Crystal	Symmetry	System	Theory	Remark	Result
OH-terminated α-cristobalite SiO2(101) with 4.9 single Si-OH groups per nm²	-	band of the bend of OH bonded to Si and Zn (one mode per cell) at the reacting site before the step Zn-O-H* + HfCl4 → Zn-O-HfCl3* + HCl (earlier: ZnMe2 binds at O-H and loses Me as CH4, then H2O replaces the grafted group's Me with OH, releasing CH4), cell area 1.6 nm²	DFT (PBEsol)	not checked against measurements	infrared intensity (per cell, field normal to the surface) 28 km/mol
the aqueous cleavage of the Si-O bond of Si(OH)3-OH by acid hydrolysis with H3O⁺	-	1 further explicit water, etchant at 1 mol/L, associative path	DLPNO-CCSD(T)/CBS//B3LYP-D4 plus ωB97M-V/SMD solvation	this method missed its lab check; the change with temperature is unreliable; with so few waters the barrier may be far off	log10 of the Eyring rate per bond in s⁻¹ (80 °C, 1 mol/L of etchant) 3.0; log10 of the Eyring rate per bond in s⁻¹ (160 °C, 1 mol/L of etchant) 3.5
GaN	-	Va_{N}-Cd_{Ga}, charge +1, spin 1/2, about Cs symmetry, nucleus: Ga with 4 N at 1.93 to 1.99 Å, 6.23 Å from the atom with the most spin, mean of 2 alike	r2SCAN on HSE06 geometries	this charge is never the stable one; rough, as it's sensitive to the k-mesh; the isotropic part lacks core polarization; in a test radical the isotropic part was over 25% off the all-electron value	isotropic ⁶⁹Ga hyperfine coupling a 24.8 MHz; axial ⁶⁹Ga hyperfine coupling b (A∥ = a + 2b) 1.60 MHz
Si	-	Sb_{Si}-Au_{Si}, charge +1, spin 1/2, about Cs symmetry, nucleus: Si with 3 Si at 2.32 to 2.35 Å and 1 Au at 2.42 Å, with the most spin	HSE06 hybrid DFT	the ground state is unsure	net spin on the atom (in its Voronoi cell) 0.263 electrons; net s spin on the atom (in its PAW sphere) 0.011 electrons; net p spin on the atom (in its PAW sphere) 0.105 electrons; net d spin on the atom (in its PAW sphere) 0.001 electrons
the aqueous cleavage of the Si-O bond of Si(OSiH3)3-OH (a cluster model of SiO2) by water (helped by F⁻)	-	3 further explicit waters, etchant at 1 mol/L, associative path	B3LYP-D4/C-PCM	this method missed its lab check	Gibbs energy rise at 25 °C (between the two points that set ωB97M-V's barrier) 81.4 kJ/mol
initially bare Ge(100), with buckled dimers (p(2×2)), then modified (added HCl: 3.1 per nm²)	-	recoil ejection of H from the surface, kick along the outward normal to the H atom, which has 1 H-Ge bond to the surface and lies 0.52 Å below the highest atom, 1.28 nm² cell at 0 K, one trajectory after a recoil of 3.32 eV	r2SCAN molecular dynamics	-	greatest force pulling the H back 2.78 eV/Å; rise of the H at the greatest force 0.53 Å; angle of its flight from the normal (as the H comes clear) 28 degrees; kinetic energy of its lateral motion (as the H comes clear) 0.05 eV; kinetic energy of the slab (as the H comes clear) 0.03 eV; largest displacement in the slab (as the H comes clear) 0.03 Å
corundum (Al2O3)	-	Ni_{i} center, charge +3, spin 1/2, about Ci symmetry, nucleus: Ni with 6 O at 1.85 to 1.98 Å and 2 Al at 2.27 to 2.28 Å, part of the defect and with the most spin	HSE06 hybrid DFT	-	net spin on the atom (in its Voronoi cell) 0.807 electrons; net s spin on the atom (in its PAW sphere) 0.002 electrons; net p spin on the atom (in its PAW sphere) -0.002 electrons; net d spin on the atom (in its PAW sphere) 0.798 electrons
amorphous In-Ga-Zn oxide (In:Ga:Zn = 2:3:1)	-	O atom (bonded to 1 In and 2 Ga; 2.69 Å from the defect) at an O vacancy holding two H (charge 0; as two H on metals; the missing O was bonded to 1 In, 2 Ga and 1 Zn; nearest metals Ga at 2.0 Å, Ga at 2.2 Å, In at 2.3 Å, Zn at 2.8 Å and Ga at 3.4 Å)	r2SCAN meta-GGA	not checked against measurements; a learned potential made the glass; with the core hole its sign may differ	initial-state O 1s binding-energy shift (relative to its element's mean in the defect-free film) -0.28 eV; initial-state O 1s binding-energy shift (relative to the same atom without the defect) 0.26 eV
Zr	P6_3/mmc	migration of the F interstitial, highest-D direction, near-isotropic, exposed to HF and H2 each at 1 bar, Henrian behavior and no compound precipitation assumed	PBEsol + harmonic transition-state theory on rescaled r2SCAN geometries and vibrations	not checked against measurements; beyond the dilute limit, so only a formal value	log10 of the permeability in atoms/(m s) (100 °C) 15.2; log10 of the permeability in atoms/(m s) (400 °C) 16.4; log10 of the permeability in atoms/(m s) (800 °C) 17.0
V_O filled by one H in amorphous In-W-O, In:W = 14:1	-	avg. over sites	HISS	a learned potential made the glass; not checked against measurements; only 6 of 12 sites gave a value; in r2SCAN it would probably ionise first at most sites	lowest single-hop barrier (charge +1, from H on metal to a hydroxyl) 1.58 eV
fcc Cu Σ5(210)[001] STGB (W on a host site at the boundary)	-	30-site bicrystal (narrowest width 3.6 Å, GBs 12 Å apart) with one W per 0.14 nm² of GB, stretched normal to the GB plane at 0 K with the lateral cell vectors frozen, strain defined with respect to the clean GB cell's length	r2SCAN meta-GGA	-	distance between the Cu-Cu neighbours that the load stretches most (at the highest stress) 3.33 Å; radius of the largest void, to the nearest nucleus (at the highest stress) 2.2 Å; largest lateral slip between neighbouring atoms (at the highest stress) 0.1 Å
a Ga dangling bond (backed by two As and one O) near the interface of Al2O3 on cation-terminated In0.5Ga0.5As(001)	-	0.5 Å into the In0.5Ga0.5As from interface 2, the lower cation-terminated (001) face of In0.5Ga0.5As against Al2O3, total charge 0, reaction: Ga-Cl + H2O → Ga-OH + HCl	HISS	one path at one site in one model; not checked against measurements	forward barrier 1.68 eV; reverse barrier 0.10 eV; reaction energy (final less initial state) 1.58 eV